Calculated properties

Formula & Symmetry & Case & Method & Remark & Result \\
\hline
Si (elemental silicon) & Fd3̄m, #227 & Zn interstitial at the perfect 60° dislocation, Burgers vector 1/2⟨110⟩, line along ⟨110⟩, glide plane (111), core structure: glide set, with a 5/7 ring and its core atoms paired along the line, one defect per 15.4 Å of line & HSE06 on r2SCAN geometries & not checked against measurements & most stable charge state (at the core, Fermi level at mid-gap) 0.00 e; most stable charge state (in the bulk, Fermi level at mid-gap) 1 e; transition level above the bulk valence band (+2/+1, in the bulk) 0.34 eV; transition level above the bulk valence band (+1/0, in the bulk) 0.74 eV \\
NbAs & I41md & free-standing 0.69 nm thick (100) film, 4 atomic layers, with 2.4 N atoms/nm² adsorbed in an ordered layer on the top face, 300 K, current along [010], by projection on atomic spheres & DFT-r2SCAN & magnetic here, unlike the bulk, perhaps spuriously; functionals differ widely on its moments & share of the ballistic conductance (on the adsorbed N) 1.0 %; share of the ballistic conductance (layer 1 from the top, Nb/As) 26.5 %; share of the ballistic conductance (layer 2 from the top, Nb/As) 17.0 %; share of the ballistic conductance (layer 3 from the top, Nb/As) 21.4 %; share of the ballistic conductance (layer 4 from the top, Nb/As) 34.2 % \\
the gas-phase protolysis Ti(N(CH3)2)2Cl2 + CH3OH → Ti(N(CH3)2)2(CH3O)Cl + HCl & - & - & transition-state theory with Eckart tunneling on ωB97M-V//ωB97X-D3(BJ) & this method missed its lab check on rates & log10 of the rate constant in cm³ molecule⁻¹ s⁻¹ (100 °C, high-pressure limit) -17.2; log10 of the rate constant in cm³ molecule⁻¹ s⁻¹ (200 °C, high-pressure limit) -16.7; log10 of the rate constant in cm³ molecule⁻¹ s⁻¹ (300 °C, high-pressure limit) -16.4; log10 of the rate constant in cm³ molecule⁻¹ s⁻¹ (400 °C, high-pressure limit) -16.1 \\
the aqueous cleavage of the Hf-O bond of Hf(OSiH3)2(OH)-OSiH3 (a cluster model of a silicate of Hf) by acid hydrolysis with H3O⁺ & - & 3 further explicit waters, etchant at 1 mol/L, hydrolysis & B3LYP-D4/C-PCM & this method missed its lab check; the metal has fewer neighbors than in many solids, so may react far more easily than its film; the metal may hold too few waters; ωB97M-V's barriers on metals are below measured ones; forms with a further bridge, which can be much lower, were left out & Gibbs energy rise at 25 °C (between the two points that set ωB97M-V's barrier) 70.5 kJ/mol \\
vacant O site near the boundary between non-crystalline ZrO₂ and non-crystalline Al₂O₃ & - & 5.4 Å into the amorphous ZrO2 from interface 1, total charge 0, reaction: the O vacancy + H2 → 2 H on its cations & DFT-r2SCAN & one path at one site in one model; the start was held apart, and is no minimum; the H2 is bound to the site; a doubtful saddle; no saddle lies above both ends; more than one step, with one saddle converged; only H's modes are counted; not checked against measurements & zero-point correction to the forward barrier (with hydrogen) 0.000 eV; zero-point correction to the forward barrier (with deuterium) 0.000 eV; zero-point correction to the reverse barrier (with hydrogen) 0.034 eV; zero-point correction to the reverse barrier (with deuterium) 0.024 eV; zero-point correction to the reaction energy (with hydrogen) -0.034 eV; zero-point correction to the reaction energy (with deuterium) -0.024 eV \\
zinc blende GaN with Sr on 8.33% of the cation sites and Hf on 8.33% of the cation sites & - & stress-free, one quasi-random Ga40Sr4Hf4N48 cell & r2SCAN+rVV10 & - & mean Bader charge of Ga 1.63 e; mean Bader charge of Hf 2.32 e; mean Bader charge of Sr 1.44 e; mean Bader charge of N -1.67 e \\
additional F atom in a-Ti₄₂C₁₇N₄₁ & - & avg. across cells & r2SCAN on a learned potential's geometries & a learned potential made the glass; too high, as those sites weren't relaxed in DFT & median energy of its other sites above the most stable 2.83 eV \\
amorphous Ga-Zn oxide (Ga:Zn = 1:1) & - & Ga atom (bonded to 4 O; 3.74 Å from the defect) at interstitial H (charge +1; as a hydroxyl; nearest metals Zn at 2.3 Å, Ga at 2.6 Å, Ga at 2.6 Å, Zn at 2.6 Å and Zn at 2.7 Å) & LAK on r2SCAN geometries & such values missed their lab check; a learned potential made the glass & quadrupole coupling C_Q of ⁷¹Ga 14.7 MHz \\
GaN (gallium(III) nitride) & P6₃mc, #186 & ordered alloy formed by replacing 1 out of every 8 Ga atoms with Mg, wurtzite, charge-neutral Ga₇MgN₈ supercell, space group P3m1, uniaxial tension along [0001], other stress components relaxed & DFT-r2SCAN & not checked against measurements; run without spin, though a magnetic state lies lower at the highest stress; earlier instabilities weren't tested & ideal tensile strength (first peak of the true stress) 32.3 GPa; engineering tensile strain at the peak stress 13.6 %; change in the ideal tensile strength from the pure host's -6.6 % \\
inward migration of atomic oxygen at the (111) surface of iridium & - & 15.5 oxygen adatoms per square nanometer (9 per cell), all left on the surface but the most weakly bound, which moves from its best buried site no deeper than 2.15 Å to its best site 2.15 to 4.3 Å deep & BEEF-vdW on rescaled rev-vdW-DF2 geometries & not checked against measurements; metastable, as a structure with a displaced host atom lies lower; a lower route may have been missed; the saddle leads to a state with a displaced host atom; not the effective barrier, as the route passes a lower minimum that would trap the atom & energy of the saddle point relative to the starting site (without zero-point energy) 2.95 eV \\
amorphous In-Ga-Zn oxide (In:Ga:Zn = 3:2:1) & - & In atom (bonded to 6 O at 2.03 to 2.62 Å), defect-free, quenched sample 6 & DFT-r2SCAN & such values missed their lab check, which had only other elements; a learned potential made the glass; the sign means little, as η is near 1 & quadrupole coupling C_Q of ¹¹⁵In -287 MHz; field-gradient asymmetry η 0.98 \\
the reaction Al(CH3)Cl2* → Al(CH3)Cl* + Cl* on Al/Cu-terminated θ-CuAl2(101) & - & - & RPBE//rev-vdW-DF2 & - & activation barrier from the adsorbed reactant 0.01 eV; energy of the transition state relative to the gas-phase reactant -0.55 eV \\
gas-phase reaction CoCp(CO)2 + Si(OCH3)(OSiH3)3 → Co(CH3O)(CO)2 + Si(OSiH3)3(cyclo[CHCHCHCHCH]) & - & second reactant: a molecular model of a methoxy group; surface modeled: silica & ωB97M-V//ωB97X-D3(BJ) & not checked against measurements & reaction enthalpy at 298 K 218.7 kJ/mol; Gibbs energy of reaction at 100 °C and 1 bar 208.5 kJ/mol; Gibbs energy of reaction at 200 °C and 1 bar 205.5 kJ/mol; Gibbs energy of reaction at 300 °C and 1 bar 202.5 kJ/mol; Gibbs energy of reaction at 400 °C and 1 bar 199.3 kJ/mol \\
the aqueous cleavage of the W-O bond of WO2(OH)-OWO2OH (a cluster model of WO3) by Cl⁻ & - & 3 further explicit waters, etchant at 1 mol/L, an alternative to the lowest path found, a path on which the metal first binds the new group & r2SCAN-D4/SMD//B3LYP-D4 & this method missed its lab check; the metal has fewer neighbors than in many solids, so may react far more easily than its film; the metal may hold too few waters; ωB97M-V's barriers on metals are below measured ones; forms with a further bridge, which can be much lower, were left out & Gibbs energy barrier at 25 °C (largest rise from the reactants or any minimum reached first) 46.5 kJ/mol \\
subsurface N interstitial at the Sc-terminated ScSi(010) surface & - & cell axes with c < a < b, N density 1.7 nm⁻², best site from 0 to 2.15 Å into the slab & r2SCAN+rVV10 on rescaled rev-vdW-DF2 geometries & the same calculation in rev-vdW-DF2 missed its lab check on pure metals; reference state: run without spin, though it may be magnetic & energy relative to N on the surface 0.35 eV \\
Ga vacancy (V_Ga) near the heterojunction of pseudomorphic Al₀.₅Ga₀.₅N with GaN(0001) & - & 1.0 Å into the Al0.5Ga0.5N from interface 2, the N face, (000-1), of GaN against Al0.5Ga0.5N, at a site bonded to 4 N, Fermi level at the VBM of GaN, against α-Ga & HISS & one site in one model; a hybrid's energy for a metal is a doubtful reference; not checked against measurements & formation energy (charge 0) 8.12 eV; formation energy (charge -1) 9.65 eV; formation energy (charge -2) 11.80 eV; formation energy (charge -3) 14.33 eV \\
wurtzite CaO alloyed with Be, 4 Be for Ca in 16 formula units & - & space group P1, single quasi-random configuration, relaxed stress-free cell & r2SCAN+rVV10 & not checked against measurements; the wurtzite cell is probably only metastable; the wurtzite cell's phonons weren't tested & mean bond length of Ca 2.328 Å; effective coordination number of Ca 5.2; mean bond length of Be 1.607 Å; effective coordination number of Be 3.2 \\
amorphous Al₂O₃ on an amorphous InGaZnO₄ substrate & - & Ga atom (bonded to 3 O at 1.79 to 1.83 Å and 1 F at 1.93 Å; bonded to the added F; 0.6 Å into the amorphous InGaZnO4 from the interface) at an O vacancy with added 2 F (charge 0; 2.4 Å into the amorphous Al2O3 from the interface) in a stack & r2SCAN ΔSCF on HSE06 geometries & atoms' shifts narrowly missed their lab check; one small model of the interface & core-level Ga 2p binding-energy shift (relative to the same atom without the defect) 0.46 eV \\
Sc in place of one Pd atom in the top plane of the Pd(111) surface & - & - & rev-vdW-DF2 & this method missed its lab check on pure metals & substitution energy (Sc taken from solid Sc, Pd returned to solid Pd) -3.56 eV; segregation energy (from the like site 4.5 Å deep, negative if this site is favored) 0.25 eV \\
pristine titanium (0001) substrate & - & surface Ti atom (bonded to 10 Ti, and to Si of the adsorbate; 0.3 Å below the adsorbate-free surface's top heavy atom) beside the adsorbed product of the step SiH4 → SiH3* + H*, adsorbate coverage of 0.84 per nm² & r2SCAN ΔSCF on r2SCAN+rVV10 geometries & its lab check passed, but had no case like this; the product may have lower forms & core-level Ti 2p3/2 binding energy (from the Fermi level, calibrated to one measured line) 453.33 eV; core-level Ti 2p3/2 binding-energy shift (relative to the substrate's own line) -0.40 eV; initial-state part of the Ti 2p3/2 shift (relative to the substrate's own line) -0.40 eV; final-state (screening) part of the Ti 2p3/2 shift (relative to the substrate's own line) 0.00 eV \\
Pt(111)-electrode/monoclinic HfO₂(010)/Pt(111)-electrode structure & - & added N atom (bonded to 3 Pt at 2.03 to 2.11 Å and 2 Hf at 2.36 to 2.74 Å; 1.2 Å outside the electrode's outer plane) at interstitial N (1.2 Å outside the electrode's outer plane) in a stack & PBEsol ΔSCF on r2SCAN geometries & atoms' shifts narrowly missed their lab check; one small model of the interface; the oxide's binding energies are probably too high & core-level N 1s binding energy (from the Fermi level, calibrated to one measured line) 397.72 eV \\
wurtzite aluminium nitride & - & Au substitutional on Al (AuAl), neutral defect with 2 unpaired electrons, concentration 1 × 10²⁰ cm⁻³ & PBEsol (partly with r2SCAN force constants) + T-matrix and Boltzmann transport & the same calculation in r2SCAN missed its lab check; leaves out scattering by the defect's spin or reorientation; rough, as its electronic state depends on the k-points; sensitive to a small gap between the defect's levels & mean phonon-defect scattering rate from the force-constant change alone (2 THz) 17 ns⁻¹; mean phonon-defect scattering rate from the force-constant change alone (3 THz) 290 ns⁻¹; mean phonon-defect scattering rate from the force-constant change alone (4 THz) 210 ns⁻¹; mean phonon-defect scattering rate from the force-constant change alone (6 THz) 150 ns⁻¹; mean phonon-defect scattering rate from the force-constant change alone (8 THz) 120 ns⁻¹; mean phonon-defect scattering rate from the force-constant change alone (12 THz) 100 ns⁻¹ \\
bare hexagonal La2O3(0001) & - & ordered monolayer of the phosphonic acid C8H19O3P (R-PO(OH)2 → RPO3H* + H*, R = octyl, H* on a surface anion), 4.99 molecules per nm², 2 per cell & BEEF-vdW on rev-vdW-DF2 geometries & this kind of calculation missed its lab check; such changes were mostly too negative; protons moved, so the layer isn't quite the equation's product; includes a rearrangement of the surface & change in work function on coating (the step in the vacuum level, with no band bending) -0.01 eV \\
intermediate in the aqueous cleavage of the Si-O bond of Si(OH)3-OGe(OH)3 (a cluster model of SiGe's oxide) by H2PO4⁻ & - & 3 further explicit waters, etchant at 1 mol/L, associative path; at this point: adduct & ωB97M-V/SMD//B3LYP-D4 & - & Si-O Wiberg bond order (bond to the leaving group) 0.67; intrinsic atomic orbital charge on the central Si 1.87 e; intrinsic atomic orbital charge on the leaving O -0.98 e \\
F on O's site in amorphous In-Ga-Zn oxide (In:Ga:Zn = 4:2:3) & - & at an O site originally bonded to Ga at 1.82 Å, Zn at 1.97 Å, Zn at 2.02 Å, In at 2.26 Å & DFT-HSE06 & a learned potential made the glass; not checked against measurements; one site in one model & Fermi level, counted upwards from the conduction band minimum, at which the ion takes two electrons and parts into a neutral O vacancy and a distant ion (charge +1) 0.54 eV \\
amorphous indium gallium zinc oxide with an atomic ratio of In:Ga:Zn = 1:1:4 & - & O atom (bonded to 4 Zn; 3.93 Å from the defect) at an O vacancy holding one H (charge +1; as H on metal; the missing O was bonded to 1 In and 2 Zn; nearest metals Zn at 1.7 Å, Zn at 1.7 Å, Zn at 2.8 Å, In at 3.0 Å and In at 3.3 Å) & HSE06 on r2SCAN geometries & such values missed their lab check; a learned potential made the glass; includes a lasting rearrangement of the glass; the sign means little, as η is near 1 & quadrupole coupling C_Q of ¹⁷O -2.92 MHz \\
Pd at the fcc Cu Σ9 (114)[11̄0] symmetric tilt GB & - & on the Cu site under the strongest compression, 1 solute/1.08 nm² & DFT-r2SCAN & this method missed its lab check & segregation energy from a substitutional site in bulk Cu (negative if bound) 0.06 eV \\
InN (space group P63mc) doped with 2.0×10²¹ cm⁻³ S (6.25% of the N sublattice) & - & neutral dopants in a periodic supercell, undoped r2SCAN lattice parameters, without SOC & LAK on r2SCAN geometries & not checked against measurements & band velocity relative to the undoped band's (corrected for the array's band folding, at the Fermi surface) 0.99; spectral weight kept by the unfolded band (at the Fermi surface) 92 %; share of the band on S (at the Fermi surface) 1.7 %; share of the band on the replaced atom before doping (at the Fermi surface) 3.7 % \\
amorphous indium gallium zinc oxide with an atomic ratio of In:Ga:Zn = 2:1:3 & - & In atom (with a share of the trapped electrons; neighbours O at 2.16, 2.26, 2.33, 2.40 and 2.42 Å; nearest metal Zn at 2.77 Å; 3.04 Å from the defect) at interstitial H (charge -1; as a hydroxyl; nearest metals Zn at 2.2 Å, In at 2.4 Å, In at 2.6 Å, Zn at 2.7 Å and Zn at 2.8 Å) & r2SCAN ΔSCF & not checked against measurements; a learned potential made the glass; it may ionize in a larger cell; metals trap two of the electrons, and in HSE06 such forms are almost never as stable as charge +1; without the cell's charged background, about 0.2 eV higher per unit of positive charge & core-level In 3d binding-energy shift (relative to its element's mean in the defect-free film) -0.94 eV \\
polar orthorhombic (Pca21) HfO2 with Nd on 6.25% of the cation sites and compensating vacancies on 1.56% of the O sites & - & (001) film at 0% biaxial strain, one quasi-random Hf30Nd2O63 cell & r2SCAN+rVV10 & not checked against measurements & mean static permittivity (at fixed strain) 21.6; static permittivity normal to the film (at fixed strain) 22.7; mean optical permittivity 4.70; static permittivity along the long axis a (at fixed strain) 19.2; static permittivity along b (at fixed strain) 22.8; static permittivity along the polar axis c (at fixed strain) 22.7 \\
the reaction MoH2Cp2* → MoHCp2* + H* on Mo(321) precovered with 6.6 CO per nm² & - & 1.67 nm² cell & harmonic transition-state theory on optB88-vdW//rev-vdW-DF2 & the same calculation in rev-vdW-DF2 missed its lab check on clean surfaces' barriers; may be too fast, as any rise to the separated fragments isn't counted & log10 of the reaction probability per collision from the gas (300 °C, if the layer doesn't block it) 0.0 \\
rutile germanium oxide & - & O-site vacancy (VO), μ_tot(q = +1) = 1 μB, μ_tot(q = 0) = 0 μB & HSE06 + one-dimensional multiphonon theory & one charge is never the lowest (negative U); other routes probably dominate; depends on where the coupling is taken; such values missed their lab check badly, and real capture can be far faster & direct multiphonon capture cross-section at 300 K (hole capture at charge 0) 1.9e-21 cm²; direct multiphonon capture cross-section at 150 K (hole capture at charge 0) 9.2e-22 cm²; direct multiphonon capture cross-section at 450 K (hole capture at charge 0) 4.3e-21 cm²; direct multiphonon capture coefficient at 300 K (hole capture at charge 0) 2e-14 cm³/s; activation energy of the capture cross-section near 300 K (hole capture at charge 0) 0.05 eV \\